Calculated properties

Compound	Symmetry	Case	Functional	Remark	Result
O vacancy near the interface of the (001) face of monoclinic HfO2 on amorphous SiO2	-	at a depth of 3.5 Å in amorphous SiO2 from interface 2, 2-fold coordinated by Si	HISS	one site in one model; a metastable level in HSE06; the same calculation in HSE06 missed its lab check	transition level above valence band of monoclinic HfO2 (+1/0) 1.67 eV
Al	No. 225	(111) cleavage through a layer of interstitial H, H coverage 7.26 atoms nm⁻² or 1 per 2 primitive 1×1 cells, no net cell charge, cleavage through a 2.30 Å interlayer gap	RPBE on rescaled r2SCAN geometries	not checked against measurements	change in the rigid work of separation per H atom (from the pure crystal's) -0.48 eV; peak traction (in rigid separation, estimated at r2SCAN's peak opening) 7.37 GPa; relative change in the peak traction (from the pure crystal's, estimated at r2SCAN's peak opening) -31.9 %